DFT results

According to r2SCAN, the SrCrMn2F8(100) surface (Cmmm, No. 65) (3.5 Å slab) (remark: not the ground state) has a mean nearest-neighbour (NN) spacing of 2.045 Å, a geometric slab thickness excluding atomic radii of 2.631 Å and a separation of the closest pair of atoms of 1.932 Å.
At the r2SCAN level, the CaZrP(100) surface (P4/nmm, No. 129) (10.2 Å slab) shows a mean nearest-neighbour (NN) spacing of 2.830 Å, a geometric slab thickness excluding atomic radii of 8.509 Å and a separation of the closest pair of atoms of 2.658 Å.
At the HSE06 level, the wolframite-type scandium niobate(110) surface (P2/c, No. 13) (11.0 Å slab) shows a mean nearest-neighbour (NN) spacing of 1.891 Å, a geometric slab thickness excluding atomic radii of 9.707 Å and a separation of the closest pair of atoms of 1.829 Å.
At the HSE06 level, the (100) surface of MgZnSe2 (Pmn21) (8.2 Å film) shows a mean nearest-neighbour (NN) spacing of 2.447 Å, a geometric slab thickness excluding atomic radii of 6.584 Å and a separation of the closest pair of atoms of 2.391 Å.
According to r2SCAN, the Fe3Ni7(110) surface (C2/m, No. 12) (13.4 Å slab) has a mean nearest-neighbour (NN) spacing of 2.427 Å, a geometric slab thickness excluding atomic radii of 12.67 Å and a separation of the closest pair of atoms of 2.374 Å.
According to PBEsol, the (001) surface of Ti5MoMn6 (Immm) (6.2 Å film) has a mean nearest-neighbour (NN) spacing of 2.500 Å, a geometric slab thickness excluding atomic radii of 4.318 Å and a separation of the closest pair of atoms of 2.448 Å.
According to r2SCAN, the (010) surface of YRh2Bi2 (Pmmn) (4.7 Å film) has a mean nearest-neighbour (NN) spacing of 2.690 Å, a geometric slab thickness excluding atomic radii of 2.637 Å and a separation of the closest pair of atoms of 2.578 Å.
According to HSE06, the Cu2SiSe3(100) surface (Cmc21, No. 36) (11.5 Å slab) has a mean nearest-neighbour (NN) spacing of 2.302 Å, a geometric slab thickness excluding atomic radii of 9.724 Å and a separation of the closest pair of atoms of 2.226 Å.
At the r2SCAN level, the Y3GeC(100) surface (Cmcm, No. 63) (7.4 Å slab) shows a mean nearest-neighbour (NN) spacing of 2.438 Å, a geometric slab thickness excluding atomic radii of 5.911 Å and a separation of the closest pair of atoms of 2.259 Å.
At the PBEsol level, the (11-20) surface of Mn2Fe2Co (R3m) (6.1 Å film) (remark: doubtful) shows a mean nearest-neighbour (NN) spacing of 2.350 Å, a geometric slab thickness excluding atomic radii of 4.994 Å and a separation of the closest pair of atoms of 2.314 Å.
At the r2SCAN level, the AgCu(110) surface (P4/mmm, No. 123) (6.1 Å slab) shows a mean nearest-neighbour (NN) spacing of 2.588 Å, a geometric slab thickness excluding atomic radii of 4.106 Å and a separation of the closest pair of atoms of 2.383 Å.
According to rev-vdW-DF2, a free-standing 2D crystal of tolbachite (cupric chloride) (1 monolayer) has a mean nearest-neighbour (NN) spacing of 2.286 Å, an out-of-plane distance between the outermost atoms of 2.756 Å, a lattice parameter a of 3.312 Å and a unit-cell parameter b of 6.834 Å.
At the PBEsol level, the Ti5PtZn2(100) surface (I4/mmm, No. 139) (7.6 Å slab) shows a mean nearest-neighbour (NN) spacing of 2.637 Å, a geometric slab thickness excluding atomic radii of 5.881 Å and a separation of the closest pair of atoms of 2.505 Å.
At the PBEsol level, the CaCoMnGe2(100) surface (I-4m2, No. 119) (3.9 Å slab) shows a mean nearest-neighbour (NN) spacing of 2.471 Å, a geometric slab thickness excluding atomic radii of 3.101 Å and a separation of the closest pair of atoms of 2.312 Å.
At the HSE06 level, the LuBiO3(11-20) surface (R3c, No. 161) (8.8 Å slab) shows a mean nearest-neighbour (NN) spacing of 2.114 Å, a geometric slab thickness excluding atomic radii of 8.290 Å and a separation of the closest pair of atoms of 2.040 Å.
According to r2SCAN, the silver astatide(110) surface (F-43m, No. 216) (11.7 Å slab) has a mean nearest-neighbour (NN) spacing of 2.904 Å, a geometric slab thickness excluding atomic radii of 9.269 Å and a separation of the closest pair of atoms of 2.866 Å.